| formula | space group | case | method | relative coherence contribution to the lattice thermal conductivity at 300 K (BTE, HSE06, mass of one element modified) [%] | proportion of heat-carrying phonon scattering due to 4-phonon interactions at 300 K (Peierls-Boltzmann equation, HSE06 hybrid functional, one element assigned a different mass) [%] | MFP above which phonons carry half of the heat at 300 K (HSE06 Boltzmann transport, mass of one element altered) [nm] | HSE06 phonon BTE thermal conductivity in the a direction at 300 K with a modified mass for one atomic species [W/m-K] | BTE-calculated LTC along the b axis at 300 K using the HSE06 hybrid functional with one element assigned a different mass [W/m-K] | c-axis lattice thermal conductivity κ_l at T = 300 K from Boltzmann transport with the HSE06 hybrid functional and a modified mass for one element [W/m-K] |
|---|---|---|---|---|---|---|---|---|---|
| cubic zinc telluride | F-43m, cubic | temperature: 300, mass of: Zn, mass: 20.0 | Boltzmann equation in the hybrid HSE06, with Zn's mass set to 20 | 0.71 | 24.2 | 200.1 | 32.74 | 32.74 | 32.74 |
| calcite-type gallium orthoborate | - | temperature: 300, mass of: Ga, mass: 27.0 | Boltzmann equation in the hybrid HSE06, with Ga's mass set to 27 | 2.02 | 4.2 | 25.6 | 25.76 | 25.76 | 26.20 |